In6Se3S5 (R3m), Al substituting for In (next to 4 S), 1 in 12
functional: HSE06 hybrid DFT
density of states within about 0.4 eV of the Fermi level: 0.185 states/eV per atom

Ge4Si5C3 (P3m1), neutral V_C defect (site 2 of 3), 36-atom cell
functional: GFN1-xTB (tight binding)
density of states within about 0.4 eV of the Fermi level: 0.264 states/eV per atom

PdPtFe4 (F-43m), Mn_Fe defect, 1 in 16
functional: HSE12
density of states within about 0.4 eV of the Fermi level: 0.279 states/eV per atom
spin polarisation near the Fermi level: -29.35 %
net spin moment of the cell: 50.25 μB
largest spin moment on one atom: 3.809 μB

GaY8P3Se4 (R-3m), Te_Se defect (site 2 of 2), 1 in 8
functional: r2SCAN meta-GGA
density of states within about 0.4 eV of the Fermi level: 0.276 states/eV per atom

Fe6Co2PtNi (P4mm), Al substituting for Fe (next to 8 Fe), 16.7% Al
functional: optPBE-vdW
density of states within about 0.4 eV of the Fermi level: 0.877 states/eV per atom
spin polarisation near the Fermi level: -47.90 %
net spin moment of the cell: 16.33 μB
largest spin moment on one atom: 2.758 μB

Pd9HfSc2 (P4/mmm)
functional: MS1
density of states within about 0.4 eV of the Fermi level: 0.584 states/eV per atom

PdZrGe (P21/m), neutral V_Zr defect (next to 5 Ge, 6 Pd and 4 Zr), 36-atom cell
functional: DFT (PBEsol)
remark: doubtful: the average over energy may be far from the value at the Fermi level itself, and can even change the other way
density of states within about 0.4 eV of the Fermi level: 0.381 states/eV per atom

Ir4Si5 (P21/m)
functional: MS-B86bl
density of states within about 0.4 eV of the Fermi level: 0.179 states/eV per atom

Hf5Al11 (P4mm), Sn substituting for Al (site 2 of 7), 1 in 22
functional: r2SCAN meta-GGA
density of states within about 0.4 eV of the Fermi level: 0.348 states/eV per atom

EuRu2P2 (I4/mmm), neutral P-on-Ru antisite, 25-atom cell
functional: HSE06 hybrid DFT
density of states within about 0.4 eV of the Fermi level: 0.317 states/eV per atom
spin polarisation near the Fermi level: 12.08 %
net spin moment of the cell: 34.99 μB
largest spin moment on one atom: 6.884 μB

Sn3Pt2 (P63/mmc), Rh_Pt defect, 8.33% Rh
functional: DFT (PBEsol)
remark: doubtful
density of states within about 0.4 eV of the Fermi level: 0.307 states/eV per atom

AlPd2ScSr (I-4m2), Pb_Al defect, 1 in 5
functional: DFT-LDA
density of states within about 0.4 eV of the Fermi level: 0.732 states/eV per atom

corundum-type titanium(III) oxide (R-3c), Ir_Ti defect, 1 in 16
functional: SCAN+rVV10
density of states within about 0.4 eV of the Fermi level: 0.536 states/eV per atom

CaSrBa2 (P4mm), neutral Ba_i defect, 32-atom cell
functional: SCAN+rVV10
density of states within about 0.4 eV of the Fermi level: 1.328 states/eV per atom

V2Ti5HfN4 (Pm), Mo_V defect (site 1 of 2), 16.7% Mo
functional: r2SCAN meta-GGA
density of states within about 0.4 eV of the Fermi level: 0.526 states/eV per atom

Ti5NbO12 (C2/m)
functional: r2SCAN meta-GGA
density of states within about 0.4 eV of the Fermi level: 0.453 states/eV per atom

NiRhTa6 (Pm-3)
functional: AM05
density of states within about 0.4 eV of the Fermi level: 0.769 states/eV per atom

Ni3RuY2Si4 (P-4m2), Mn_Ni defect (4-fold site), 1 in 12
functional: r2SCAN meta-GGA
density of states within about 0.4 eV of the Fermi level: 0.386 states/eV per atom
spin polarisation near the Fermi level: -4.82 %
net spin moment of the cell: 2.599 μB
largest spin moment on one atom: 3.026 μB

TaMo7 (P4/mmm), neutral Mo vacancy (site 1 of 4), 32-atom cell
functional: HSE06 hybrid DFT
density of states within about 0.4 eV of the Fermi level: 0.493 states/eV per atom

Ti8CN3 (P-4m2)
functional: LAK
density of states within about 0.4 eV of the Fermi level: 0.465 states/eV per atom

Rh6ZrSc5 (C2/m), Pd_Rh defect (next to 6 Sc and 2 Zr), 1 in 18
functional: r2SCAN+SOC
density of states within about 0.4 eV of the Fermi level: 0.517 states/eV per atom

Al2Hg2MgSr (C2/m)
functional: DFT (PBEsol)
density of states within about 0.4 eV of the Fermi level: 0.394 states/eV per atom

Al5TaTi4 (P2/m)
functional: r2SCAN meta-GGA
density of states within about 0.4 eV of the Fermi level: 0.714 states/eV per atom

IrCu (Fddd)
functional: DFT-LDA
density of states within about 0.4 eV of the Fermi level: 0.959 states/eV per atom